{"formula": "LiSSeTl", "sg": "#24", "xc": "TASK", "directionally averaged hole effective mass (harmonic mean) [m_0]": 0.623}
{"formula": "Ba2ZnO2Cl2", "sg": "C2/m", "xc": "GGA-PBEsol", "remark": "doubtful", "directionally averaged hole effective mass (harmonic mean) [m_0]": 2.709}
{"formula": "AsBiSeTe2", "sg": "#166", "xc": "r²SCAN+rVV10", "directionally averaged hole effective mass (harmonic mean) [m_0]": 0.204}
{"formula": "BeKSb", "sg": "#194", "xc": "mBJ", "directionally averaged hole effective mass (harmonic mean) [m_0]": 0.342}
{"formula": "SrN3Br", "sg": "P21/m", "xc": "vdW-DF-cx", "remark": "doubtful", "directionally averaged hole effective mass (harmonic mean) [m_0]": 1.103}
{"formula": "TiIrCdAl", "sg": "F-43m", "xc": "GGA-PBEsol", "directionally averaged hole effective mass (harmonic mean) [m_0]": 0.738, "shear modulus (VRH average) [GPa]": 31.97, "E_VRH [GPa]": 90.29, "elastic constant C11 [GPa]": 178.3, "elastic constant C12 [GPa]": 167.2}
{"formula": "Pb6SSeTe4", "sg": "#156", "xc": "DFT-LDA", "remark": "doubtful", "directionally averaged hole effective mass (harmonic mean) [m_0]": 0.079}
{"formula": "Bi2In5O14Y", "sg": "#12", "xc": "r²SCAN", "remark": "doubtful", "directionally averaged hole effective mass (harmonic mean) [m_0]": 1.274}
{"formula": "Cl6STl2", "sg": "#71", "xc": "HISS", "remark": "doubtful", "directionally averaged hole effective mass (harmonic mean) [m_0]": 2.589}
{"formula": "LiTe2Y", "sg": "#141", "xc": "GGA-PBEsol", "directionally averaged hole effective mass (harmonic mean) [m_0]": 0.316, "shear modulus (VRH average) [GPa]": 25.16, "E_VRH [GPa]": 62.72, "elastic constant C11 [GPa]": 112.2, "elastic constant C12 [GPa]": 18.59}
{"formula": "KLuPo2", "sg": "P63/mmc", "xc": "GGA-PBEsol", "directionally averaged hole effective mass (harmonic mean) [m_0]": 0.253, "shear modulus (VRH average) [GPa]": 16.28, "E_VRH [GPa]": 40.75, "elastic constant C11 [GPa]": 50.29, "elastic constant C12 [GPa]": 17.93}
{"formula": "TiHfPtSe6", "sg": "P312", "xc": "vdW-DF2", "directionally averaged hole effective mass (harmonic mean) [m_0]": 0.351}